r2SCAN predicts that Ti_Sc in C15 ScAl2 (sublattice concentration 1/8) has a DOS within ~0.4 eV of EF of 0.493 states/eV per atom.
LAK gives L10 PdPt (space group P4/mmm) a DOS within ~0.4 eV of EF of 1.535 states/eV per atom and an alloy formation energy referenced to the Fm-3m phases of palladium and platinum of -40.78 meV atom⁻¹.
PBEsol gives the cubic cobalt(001) surface (space group Fm-3m) (20.8-Å-thick slab) a DOS within ~0.2 eV of EF of 1.159 states/eV per atom, a degree of spin polarisation around EF of -73.97 % and a largest local spin magnetic moment μ_spin of 1.802 Bohr magnetons.
MACE-MPA-0+D3(BJ) (machine-learned potential) predicts that MgCdO2 (space group P-4m2) has a mixing enthalpy with respect to F-43m CdO and F-43m MgO of 5.484 meV atom⁻¹.
SevenNet-l3i5+D3(BJ) (machine-learned potential) gives the monoclinic GeSiN2O(010) surface (space group Cm) (4.5-Å-thick slab) a surface energy per unit area of 2.28 J m⁻².
PET-OMAD-S+D3(BJ) (machine-learned potential) predicts that monoclinic CsK3SeS5 (space group Cm) has a cell volume per atom of 26.0 Å^3/atom.
SevenNet-0 (machine-learned potential) predicts that m-lithium metazirconate has an enthalpy of formation of -2.71 eV/atom. When Li2ZrO3 (C2/c) is measured, the formation enthalpy is -1757.3 kJ/mol, or -3.0355 eV/atom (298 K).
r2SCAN predicts that the (11-20) surface of TiNbAlC (space group P-3m1) (6.1 Å film) has a DOS within ~0.2 eV of EF of 0.619 states/eV per atom.
PBE predicts that the tetragonal In4GaAs2Bi3(100) surface (space group I-4m2) (9.2-Å-thick slab) has a mean nearest-neighbor separation of 2.762 angstrom, a slab thickness between the outermost nuclei of 8.240 angstrom and a shortest interatomic distance of 2.481 angstrom.
LDA predicts that Sn4AsS2Cl (space group Pm) has a DOS within ~0.4 eV of EF of 0.120 states/eV per atom.
PBE predicts that P_Ga⁰ (site 1 of 3) in trigonal InGaP2 (space group P3m1) (36 atoms/cell) (remark: doubtful) has a net spin magnetic moment per cell of 0.209 Bohr magnetons and a largest local spin magnetic moment μ_spin of 0.026 Bohr magnetons.
revTPSS predicts that rhombohedral La6YLuO12 (space group R-3) has a conduction-band effective mass of 0.53 m_e.